SeS3 in Cmc21
functional: rev-vdW-DF2
remark: doubtful: the cell and its end members may not have kept one structure
mixing enthalpy (reference states: Se and S, both in space group Pbam): 19.85 meV atom⁻¹